r²SCAN predicts that an In atom (bonded to 5 O at 2.07 to 2.35 Å) in low-density amorphous InGaZnO₄ (5.24 g/cm³) (pristine, quenched model 3) (remark: such values missed their lab check, which had only other elements; a learned potential made the glass) has a quadrupole coupling C_Q of ¹¹⁵In of -214 MHz and a field-gradient asymmetry η of 0.29.

r²SCAN gives a tungsten divacancy in 2H-WSe₂ (2H structure, lattice parameters fixed at measured values, net charge 0) a Bader charge of Se (one atom 0.7 Å from the defect's centre) of -0.12 e, a Bader charge of Se (one atom 2.0 Å from the defect's centre) of -0.11 e, a Bader charge of W (one atom 2.6 Å from the defect's centre) of 1.13 e, a Bader charge of Se (one atom 3.0 Å from the defect's centre) of -0.52 e, a Bader charge of Se (one atom 3.1 Å from the defect's centre) of -0.48 e and a Bader charge of Se (one atom 3.3 Å from the defect's centre) of -0.40 e.

LAK on r2SCAN geometries predicts that an O vacancy (charge +1; the missing O was bonded to 1 Ga and 3 Zn; nearest metals Ga at 1.7 Å, Zn at 1.8 Å, Zn at 2.8 Å, Zn at 2.8 Å and Zn at 3.1 Å) in amorphous Ga-Zn-O with Ga:Zn = 1:5 (remark: not checked against measurements; a learned potential made the glass; this form is never the stable one in HSE06) has a standard deviation of the whole ESR pattern from In, Ga and H hyperfine splittings of 56.5 mT, a standard deviation of the whole ESR pattern from In, Ga and H hyperfine splittings (without the nucleus that adds most) of 0.4 mT and a participation ratio of the spin (as a share of a cell of about 150 atoms) of 0.056.

r2SCAN+rVV10 predicts that the etch step HBr(g) → Br (on 4 Ni) + H (on 4 Ni) (HBr breaking its H-Br bond) on bare Ni(100) (0.96 nm² cell) (remark: not checked against measurements) has a reaction energy (from the separated reactants to the product) of -2.94 eV.

r2SCAN+rVV10 gives a polar o-phase (Pca21) HfO₂ (001) film with 6 layers of metal ions and vacuum on both sides (polar axis [001], O → N on the + face and O → F on the − face, 1 each per 26 Å²) (remark: not checked against measurements; rough, as the bare film leaves this phase) an energy change from the bare film (per pair of charges put on the faces, taking up HF and NH3 and giving off H2O, negative if favorable) of 2.530 eV.

r2SCAN on r2SCAN+rVV10 geometries predicts that an unsupported (110) slab of rutile TiO₂ (space group P42/mnm) containing 4 cation layers (2 by 1 cell, each surface having taken up 1 H₂O for every 38 Å²) (remark: the same calculation in r2SCAN+rVV10 missed its lab check) has a surface energy (mean of both faces, relative to the crystal and free H2O at 0 K) of 0.2 J/m² and an energy change from the bare film (per H2O taken up, negative if favorable) of -0.854 eV.

r²SCAN gives an O atom (bonded to 2 In and 1 Zn; 2.95 Å from the defect) at interstitial H (charge -1; as H on metal; nearest metals Zn at 1.8 Å, In at 1.9 Å, Zn at 2.5 Å, In at 2.7 Å and Ga at 3.3 Å) in In-Ga-Zn oxide (amorphous, 3:1:2 metal atomic ratio) (remark: such values missed their lab check; a learned potential made the glass; usually not the lowest form at this charge; includes a lasting rearrangement of the glass) a quadrupole coupling C_Q of ¹⁷O of 5.63 MHz and a field-gradient asymmetry η of 0.24.

rev-vdW-DF2 gives Ag_2 on the (101) face of α-cristobalite SiO₂, single silanol number 4.9 OH/nm² (unreacted adsorbed state) (remark: the same calculation in r2SCAN+rVV10 missed its lab check; the flat form isn't level) an energy of the heaped or upright form less the flat-lying form of -0.02 eV.

optB88-vdW on rev-vdW-DF2 geometries gives an ordered monolayer of the alkyne C6H10 (Ge-H* + R-C≡CH → Ge-CH=CHR*, R = butyl) on H-passivated Ge(100)-2×1 surface with H–Ge–Ge–H dimers (3.13 molecules/nm², 1 per cell) (remark: not checked against measurements) a reaction energy per molecule (from the uncoated surface and the gas, negative if favourable) of -2.29 eV.

RPBE//rev-vdW-DF2 predicts that the formation of B* and Me-amd* from BN(C(CH₃)(NCH₃))(CH₃)* on the (111) facet of Cu (Me-amd: N,N'-dimethylacetamidinate) (remark: not checked against measurements) has a reaction energy (each species adsorbed separately) of 2.14 eV.

B3LYP-D4/C-PCM gives the first transition state in the aqueous cleavage of the Si-Si bond of SiH(SiH3)2-SiH3 (a cluster model of silicon) by HO2⁻ (keeping its O-O bond) (3 further explicit waters, etchant at 1 mol/L, associative path; at this point: Si-O forms) a Si-Si distance (bond to the leaving group) of 2.340 Å, a magnitude of the imaginary frequency of 69 cm-1, a Si-O distance (forming bond) of 2.247 Å and an angle between the forming bond and the bond to the leaving group of 85 degrees.

DD-RSH-CAM gives As in an interstitial position in α-Ga₂O₃ [#167] (remark: a lower state may be missing; the guest may have taken a host atom's site; an unsure finite-size correction; the host's gap may be too wide; this method missed its lab check) a transition level above valence band (+5/+3) of 3.09 eV and a transition level below conduction band (+5/+3) of 2.81 eV.

r2SCAN-D4//ωB97X-D3(BJ) gives the gas-phase ion-pair formation e⁻ + CF3COMe → CH3C(O)CF2⁺ + F⁻ + e⁻ (parent molecule: 1,1,1-trifluoroacetone) (remark: not checked against measurements) a thermochemical threshold energy at 0 K of 10.29 eV.

HSE06 gives N substitutional at the Mo site of freestanding single-layer MoSi₂N₄ (remark: such sites, shapes and spins missed their lab check) a net spin moment (charge +1) of 0.0 μB, a net spin moment (charge 0) of 1 μB, a net spin moment (charge -1) of 0.0 μB and a net spin moment (charge -2) of 1 μB.

LAK on r2SCAN geometries gives a Zn atom (bonded to 4 O; 3.17 Å from the defect) at interstitial H (charge +1; as a hydroxyl; nearest metals Zn at 2.5 Å, Zn at 2.5 Å, In at 2.8 Å, In at 2.9 Å and In at 3.1 Å) in amorphous In-Zn-O with In:Zn = 1:1 (remark: such values missed their lab check; a learned potential made the glass) a quadrupole coupling C_Q of ⁶⁷Zn of 21.8 MHz.

PBEsol gives Zn on Ru's site at the basal ⟨a⟩ edge dislocation in Ru [P63/mmc] (Burgers vector 1/3⟨11-20⟩, line along ⟨1-100⟩, glide plane (0001), one defect per 9.3 Å of line) a distance from Zn to its nearest atom (in the bulk) of 2.66 Å and a Löwdin charge of Zn (in the bulk) of 1.04 e.